{"compound": "yttrium gallium nitride (Y₄GaN₅)", "space_group": "Immm", "method": "hybrid DFT (HSE06)", "atomic volume [Å³ per atom]": 13.6}
{"compound": "GaAl₃As₂Sb₂", "space_group": "P3m1", "method": "PBEsol+D3(BJ)", "atomic volume [Å³ per atom]": 25.6}